scalar-relativistic Hartree-Fock run on isolated Ne⁰–Ne⁰ atom pair, head-on impact, CM-frame energies, lowest electronic state obtained (remark: the same calculation in r2SCAN missed its lab check on noble gases' repulsion below 80 eV) finished: apsis of the collision at 1 eV = 1.795 Å, apsis of the collision at 3 eV = 1.556 Å, apsis of the collision at 10 eV = 1.295 Å, apsis of the collision at 30 eV = 1.048 Å, apsis of the collision at 100 eV = 0.689 Å, apsis of the collision at 300 eV = 0.4826 Å
scalar-relativistic r2SCAN run on isolated neutral N–Br diatomic system, head-on impact, CM-frame energies, lowest electronic state obtained (remark: not checked against measurements) finished: apsis of the collision at 1000 eV = 0.3986 Å, apsis of the collision at 3000 eV = 0.2519 Å
scalar-relativistic Hartree-Fock run on an isolated pair of neutral Y and Lu atoms, lowest electronic state found, head-on collision, by centre-of-mass energy (remark: not checked against measurements) finished: apsis of the collision at 1 eV = 2.405 Å, apsis of the collision at 3 eV = 2.157 Å, apsis of the collision at 10 eV = 1.812 Å, apsis of the collision at 30 eV = 1.505 Å, apsis of the collision at 100 eV = 1.190 Å, apsis of the collision at 300 eV = 0.936 Å
scalar-relativistic CCSD(T) run on isolated V⁰–V⁰ atom pair, head-on impact, CM-frame energies, lowest electronic state obtained (remark: not checked against measurements) finished: apsis of the collision at 1 eV = 1.423 Å, apsis of the collision at 3 eV = 1.365 Å, apsis of the collision at 10 eV = 1.250 Å, apsis of the collision at 30 eV = 1.091 Å, apsis of the collision at 100 eV = 0.879 Å, apsis of the collision at 300 eV = 0.689 Å
scalar-relativistic Hartree-Fock run on isolated neutral Zr–Pb diatomic system, head-on impact, CM-frame energies, lowest electronic state obtained (remark: not checked against measurements; lacks spin-orbit coupling, which matters here) finished: apsis of the collision at 1 eV = 2.347 Å, apsis of the collision at 3 eV = 2.187 Å, apsis of the collision at 10 eV = 1.901 Å, apsis of the collision at 30 eV = 1.600 Å, apsis of the collision at 100 eV = 1.271 Å
scalar-relativistic Hartree-Fock run on isolated neutral Li–Ne diatomic system, head-on impact, CM-frame energies, lowest electronic state obtained (remark: not checked against measurements) finished: apsis of the collision at 1 eV = 1.477 Å, apsis of the collision at 3 eV = 1.234 Å, apsis of the collision at 10 eV = 0.994 Å, apsis of the collision at 30 eV = 0.780 Å, apsis of the collision at 100 eV = 0.529 Å, apsis of the collision at 300 eV = 0.3117 Å
scalar-relativistic CCSD(T) run on isolated neutral Ge–As diatomic system, head-on impact, CM-frame energies, lowest electronic state obtained (remark: not checked against measurements) finished: apsis of the collision at 1 eV = 1.705 Å, apsis of the collision at 3 eV = 1.635 Å, apsis of the collision at 10 eV = 1.482 Å, apsis of the collision at 30 eV = 1.276 Å, apsis of the collision at 100 eV = 1.017 Å, apsis of the collision at 300 eV = 0.803 Å
scalar-relativistic Hartree-Fock run on isolated neutral Xe–Cs diatomic system, head-on impact, CM-frame energies, lowest electronic state obtained (remark: not checked against measurements) finished: apsis of the collision at 1000 eV = 0.761 Å, apsis of the collision at 3000 eV = 0.541 Å
scalar-relativistic CCSD(T) run on isolated neutral Rb–Tl diatomic system, head-on impact, CM-frame energies, lowest electronic state obtained (remark: not checked against measurements; lacks spin-orbit coupling, which matters here) finished: apsis of the collision at 1 eV = 2.573 Å, apsis of the collision at 3 eV = 2.273 Å, apsis of the collision at 10 eV = 1.907 Å, apsis of the collision at 30 eV = 1.575 Å, apsis of the collision at 100 eV = 1.242 Å
scalar-relativistic CCSD(T) run on isolated neutral Ge–Re diatomic system, head-on impact, CM-frame energies, lowest electronic state obtained (remark: not checked against measurements; lacks spin-orbit coupling, which matters here; less sure, as one determinant describes the pair poorly) finished: apsis of the collision at 30 eV = 1.396 Å
scalar-relativistic LDA run on an isolated pair of neutral Hg and Tl atoms, lowest electronic state found, head-on collision, by centre-of-mass energy (remark: not checked against measurements; lacks spin-orbit coupling, which matters here) finished: apsis of the collision at 1 eV = 2.251 Å, apsis of the collision at 3 eV = 2.089 Å, apsis of the collision at 10 eV = 1.854 Å, apsis of the collision at 30 eV = 1.610 Å, apsis of the collision at 100 eV = 1.327 Å
scalar-relativistic ωB97M-V run on an isolated pair of neutral Na and V atoms, lowest electronic state found, head-on collision, by centre-of-mass energy (remark: not checked against measurements) finished: apsis of the collision at 1000 eV = 0.4111 Å, apsis of the collision at 3000 eV = 0.2577 Å
scalar-relativistic LDA run on isolated neutral B–Xe diatomic system, head-on impact, CM-frame energies, lowest electronic state obtained (remark: not checked against measurements) finished: apsis of the collision at 1 eV = 1.984 Å, apsis of the collision at 3 eV = 1.752 Å, apsis of the collision at 10 eV = 1.466 Å, apsis of the collision at 30 eV = 1.198 Å, apsis of the collision at 100 eV = 0.889 Å, apsis of the collision at 300 eV = 0.635 Å
scalar-relativistic Hartree-Fock run on isolated neutral Sr–W diatomic system, head-on impact, CM-frame energies, lowest electronic state obtained (remark: not checked against measurements; lacks spin-orbit coupling, which matters here) finished: apsis of the collision at 1 eV = 2.636 Å, apsis of the collision at 3 eV = 2.285 Å, apsis of the collision at 10 eV = 1.839 Å, apsis of the collision at 30 eV = 1.513 Å, apsis of the collision at 100 eV = 1.201 Å
scalar-relativistic Hartree-Fock run on isolated neutral Li–Cs diatomic system, head-on impact, CM-frame energies, lowest electronic state obtained (remark: not checked against measurements) finished: apsis of the collision at 1 eV = 2.643 Å, apsis of the collision at 3 eV = 2.006 Å, apsis of the collision at 10 eV = 1.533 Å, apsis of the collision at 30 eV = 1.169 Å, apsis of the collision at 100 eV = 0.809 Å, apsis of the collision at 300 eV = 0.561 Å
scalar-relativistic CCSD(T) run on an isolated pair of neutral Mg and Ar atoms, lowest electronic state found, head-on collision, by centre-of-mass energy (remark: not checked against measurements) finished: apsis of the collision at 1 eV = 2.309 Å, apsis of the collision at 3 eV = 1.884 Å, apsis of the collision at 10 eV = 1.527 Å, apsis of the collision at 30 eV = 1.233 Å, apsis of the collision at 100 eV = 0.884 Å, apsis of the collision at 300 eV = 0.620 Å
scalar-relativistic r2SCAN run on an isolated pair of neutral Sc and La atoms, lowest electronic state found, head-on collision, by centre-of-mass energy (remark: not checked against measurements; r2SCAN's free La atom has a configuration that isn't the lowest in CCSD(T)) finished: apsis of the collision at 1 eV = 1.972 Å, apsis of the collision at 3 eV = 1.867 Å, apsis of the collision at 10 eV = 1.665 Å, apsis of the collision at 30 eV = 1.418 Å, apsis of the collision at 100 eV = 1.123 Å
scalar-relativistic PBE0 run on an isolated pair of neutral Ar and Mo atoms, lowest electronic state found, head-on collision, by centre-of-mass energy (remark: not checked against measurements) finished: apsis of the collision at 1 eV = 2.353 Å, apsis of the collision at 3 eV = 2.022 Å, apsis of the collision at 10 eV = 1.654 Å, apsis of the collision at 30 eV = 1.360 Å, apsis of the collision at 100 eV = 1.051 Å, apsis of the collision at 300 eV = 0.807 Å
scalar-relativistic MP2 run on isolated neutral Mg–La diatomic system, head-on impact, CM-frame energies, lowest electronic state obtained (remark: not checked against measurements) finished: apsis of the collision at 3 eV = 2.175 Å, apsis of the collision at 10 eV = 1.766 Å, apsis of the collision at 30 eV = 1.435 Å, apsis of the collision at 100 eV = 1.061 Å, apsis of the collision at 300 eV = 0.781 Å, apsis of the collision at 1000 eV = 0.539 Å
scalar-relativistic PBE0 run on isolated neutral Pd–Pt diatomic system, head-on impact, CM-frame energies, lowest electronic state obtained (remark: not checked against measurements) finished: apsis of the collision at 300 eV = 0.973 Å, apsis of the collision at 1000 eV = 0.740 Å, apsis of the collision at 3000 eV = 0.545 Å
scalar-relativistic LDA run on an isolated pair of neutral As and Sr atoms, lowest electronic state found, head-on collision, by centre-of-mass energy (remark: not checked against measurements) finished: apsis of the collision at 1 eV = 2.012 Å, apsis of the collision at 3 eV = 1.890 Å, apsis of the collision at 10 eV = 1.664 Å, apsis of the collision at 30 eV = 1.402 Å, apsis of the collision at 100 eV = 1.110 Å, apsis of the collision at 300 eV = 0.846 Å
scalar-relativistic r2SCAN run on an isolated pair of neutral Cl and Re atoms, lowest electronic state found, head-on collision, by centre-of-mass energy (remark: not checked against measurements) finished: apsis of the collision at 300 eV = 0.827 Å, apsis of the collision at 1000 eV = 0.592 Å, apsis of the collision at 3000 eV = 0.4191 Å
scalar-relativistic LDA run on an isolated pair of neutral Si and Zn atoms, lowest electronic state found, head-on collision, by centre-of-mass energy (remark: not checked against measurements) finished: apsis of the collision at 1 eV = 1.743 Å, apsis of the collision at 3 eV = 1.624 Å, apsis of the collision at 10 eV = 1.409 Å, apsis of the collision at 30 eV = 1.158 Å, apsis of the collision at 100 eV = 0.891 Å, apsis of the collision at 300 eV = 0.684 Å
scalar-relativistic Hartree-Fock run on an isolated pair of neutral Kr and Sn atoms, lowest electronic state found, head-on collision, by centre-of-mass energy (remark: not checked against measurements) finished: apsis of the collision at 1 eV = 2.569 Å, apsis of the collision at 3 eV = 2.223 Å, apsis of the collision at 10 eV = 1.860 Å, apsis of the collision at 30 eV = 1.542 Å, apsis of the collision at 100 eV = 1.202 Å, apsis of the collision at 300 eV = 0.932 Å